| compound | symmetry | case | theory | remark | result |
|---|---|---|---|---|---|
| monoclinic TaIrO$_4$ | C2/m, #12 | neutral V$_{\mathrm{Ta}}$, 48 atoms/cell | DFT (PBEsol) | doubtful: the moment doesn't fit the electron count, so bands are partly filled on this k-mesh | theoretical gap between filled and empty levels 0.000 eV |
| rhombohedral Pd$_2$AgSn$_4$(10$\bar{1}$1) surface | R$\bar{3}$m, #166 | 7.5-Å-thick slab | HSE06 hybrid DFT | - | density of states within about 0.2 eV of the Fermi level 0.304 states/eV per atom |
| monoclinic Nb$_2$VC$_2$ | C2/m, #12 | - | DFT (PBEsol) | - | elastic Debye temperature 635.5 K |
| ScRhPt2 | P4/mmm | magnesium atom occupying a scandium lattice site, 1 of 8 replaced | r2SCAN meta-GGA | - | density of states within about 0.4 eV of the Fermi level 0.765 states/eV per atom |
| Pd5Se2 | C2/c | (001) surface, 8.2 Å film | r2SCAN+SOC | - | work function 4.9 eV |
| hexagonal MgHf$_2$C | P6$_3$/mmc, #194 | - | AM05 | - | density of states within about 0.4 eV of the Fermi level 0.647 states/eV per atom |
| C38-type MnAlGe | - | Fe$_{\mathrm{Al}}$, 1 in every 8 substituted | r2SCAN meta-GGA | - | density of states within about 0.4 eV of the Fermi level 0.398 states/eV per atom; spin polarisation near the Fermi level 9.31 %; net spin moment of the cell 22.11 μB; largest spin moment on one atom 3.011 μB |
| rhombohedral NaAcTe$_2$(11$\bar{2}$0) surface | R$\bar{3}$m, #166 | 9.4-Å-thick slab | DFT (PBEsol) | - | surface energy 0.6 J/m2 |
| A15 Nb$_3$Pt | Pm$\bar{3}$n, #223 | Cu$_{\mathrm{Pt}}$, 1 in every 8 substituted | SG4 | - | density of states within about 0.4 eV of the Fermi level 1.066 states/eV per atom |
| Ag2GeS2Se | Cmc21 | (100) surface, 5.9 Å film | r2SCAN+D3(BJ) | - | ionization energy 5.8 eV |
| Cs2Al2P2O9 | P-1 | Ga substituting for Al, 1 in 4 | r2SCAN meta-GGA | - | lattice constant a 4.926 Å; lattice constant b 7.166 Å; lattice constant c 8.078 Å; mean distance from the doped site to its 4 nearest neighbours 1.826 Å; change in volume per atom 0.309 % |
| rhombohedral MgSc$_2$MnO$_6$ | R$\bar{3}$, #148 | - | r2SCAN meta-GGA | - | theoretical widest gap near the Fermi level 2.871 eV; theoretical gap between filled and empty levels 2.871 eV |
| BaInSb | Pnma | Bi substituting for Sb, 1 in 8 | r2SCAN meta-GGA | - | substitution energy 0.3 eV |
| scheelite-type CaMoO$_4$ | I4$_1$/a, #88 | substitutional vanadium impurity at the Mo site, 1 in every 8 substituted | DFT-LDA | - | net spin moment of the cell 1.004 μB; largest spin moment on one atom 0.152 μB |
| Y8Bi3SbTe4 | R-3m | neutral Te vacancy (site 1 of 2), 32-atom cell, from the pure elements | SOGGA11 | doubtful: it includes the strain energy of another functional's geometry | defect formation energy 3.9 eV |
| hexagonal Ca$_2$Pd(10$\bar{1}$0) surface | P$\bar{6}$2m, #189 | 13.6-Å-thick slab | PET-OMat-S (machine-learned potential) | - | surface energy 0.4 J/m2 |